Simulation summary

PBEsol predicts that HfNb₃N₄ in No. 25 ((010) biaxial strain, ε = -0.75%) has a lattice constant a of 2.969 Å, a lattice constant b of 5.506 Å, a lattice constant c of 5.149 Å, a density of 10.13 g/cm³, a mean distance to the nearest neighbour of 2.188 Å and a shortest distance from N to its first shell of neighbours of 2.175 Å. PBE predicts that rock-salt zirconium nitride in No. 225 has a lattice constant a of 4.594 Å, a density of 7.209 g/cm³ and a mean distance to the nearest neighbour of 2.297 Å. When ZrN (Fm-3m) is measured, a = 4.585 Å (fcc metal lattice, 298 K) and the density is 7.32 g/cm³ (fcc). PBEsol predicts that ordered Mg₀.₅Zn₀.₅Se in No. 156 has a lattice constant a of 4.081 Å, a lattice constant c of 6.707 Å, a density of 4.250 g/cm³, a mean distance to the nearest neighbour of 2.472 Å, a shortest distance from Mg to its first shell of neighbours of 2.526 Å and a longest distance from Mg to its first shell of neighbours of 2.581 Å. PBE+D3(BJ) gives TiSSe in No. 187 a lattice constant a of 3.377 Å, a lattice constant c of 11.95 Å, a density of 4.472 g/cm³ and a mean distance to the nearest neighbour of 2.495 Å. PBE+D3(BJ) predicts that Cu₄C₂N₃F₃ in No. 189 has a lattice constant a of 4.697 Å, a density of 4.014 g/cm³ and a mean distance to the nearest neighbour of 1.576 Å. PBEsol gives MgZr₂O₅ in No. 63 ((001) biaxial strain, ε = +1.5%) a lattice constant a of 4.024 Å, a lattice constant b of 10.51 Å, a lattice constant c of 10.32 Å, a density of 4.363 g/cm³, a mean distance to the nearest neighbour of 2.041 Å and a shortest distance from Mg to its first shell of neighbours of 2.023 Å. LDA gives ordered SrBr₁.₅I₀.₅ in No. 187 a lattice constant a of 5.140 Å, a lattice constant c of 11.91 Å, a density of 3.303 g/cm³, a mean distance to the nearest neighbour of 2.936 Å, a shortest distance from Br to its first shell of neighbours of 2.865 Å and a longest distance from Br to its first shell of neighbours of 2.967 Å. PBE gives InGaScAlO₆ in No. 146 (+3% strain applied along the [0001] axis) a lattice constant a of 5.186 Å, a lattice constant c of 14.34 Å, a density of 5.258 g/cm³, a mean distance to the nearest neighbour of 1.994 Å, a shortest distance from In to its first shell of neighbours of 2.113 Å and a longest distance from In to its first shell of neighbours of 2.307 Å. PBEsol predicts that ordered In₀.₅Al₀.₅As₀.₅Sb₀.₅ in No. 25 has a lattice constant a of 4.300 Å, a lattice constant b of 4.342 Å, a lattice constant c of 6.106 Å, a density of 4.930 g/cm³ and a mean distance to the nearest neighbour of 2.584 Å. PBE gives CsCl-type MgAu a lattice constant a of 3.303 Å, a density of 10.19 g/cm³, a mean distance to the nearest neighbour of 2.861 Å, a shortest distance from Au to its first shell of neighbours of 2.861 Å and a longest distance from Au to its first shell of neighbours of 2.861 Å. In the lab, MgAu (Pm-3m) shows a = 3.259 Å (CsCl type). PBE predicts that BaCdBiF in No. 129 (+2% strain applied along the [001] axis) has a lattice constant a of 4.685 Å, a lattice constant c of 10.18 Å, a density of 7.104 g/cm³, a mean distance to the nearest neighbour of 2.881 Å, a shortest distance from Cd to its first shell of neighbours of 3.037 Å and a longest distance from Cd to its first shell of neighbours of 3.313 Å. PBEsol predicts that chromium diantimonide in No. 34 has a lattice constant a of 5.937 Å, a lattice constant b of 6.790 Å, a lattice constant c of 3.245 Å, a density of 7.503 g/cm³ and a mean distance to the nearest neighbour of 2.649 Å. In the lab, CrSb2 (loellingite, Pnnm) shows a density of 7.24 g/cm³.